Computed values

According to PET-OMat-S (machine-learned potential), Sb substituting for Ge in SrMg2Zn2Ge2 in R-3m (1 in 8) has a substitution energy of -0.08 eV. At the TM level, HfZrAg in I4mm shows a density of states within about 0.4 eV of the Fermi level of 0.581 states/eV per atom. At the r²SCAN+rVV10 level, the neutral Ta<sub>i</sub> defect in Ta<sub>2</sub>NbMoSe<sub>8</sub> in Imm2 (pure-element reservoirs, 24-atom supercell) (remark: doubtful: the cells may differ in a second way, such as a distortion that only some of them made, so their differences needn't come from the stated change) shows a defect formation energy of -1.00 eV. According to PBEsol, a neutral H interstitial in Ti3InN2 in P63/mmc (48-atom cell) has a density of states within about 0.4 eV of the Fermi level of 0.494 states/eV per atom.